[DD-PBE0 on HSE06 geometries] monoclinic HfO2 [P21/c], (Zr_Hf–N_O) defect complex, net charge +2, electron spin 1/2, host O site with 3 bonds to Hf averaging 2.08 Å, symmetry close to C1: total spin population on the Hf atoms = 0.01 electrons, total spin population on the N atoms = 0.77 electrons, total spin population on the O atoms = 0.22 electrons, total spin population on the Zr atoms = -0.01 electrons